{"formula": "Ia-3 Gd2O3(110) on Pnma GdAlO3(001)", "xc": "r2SCAN+rVV10", "interfacial work of separation [J/m2]": 2.06, "minimum distance across the interface d_min [angstrom]": 2.19, "dipole potential step across the interface [eV]": -2.26}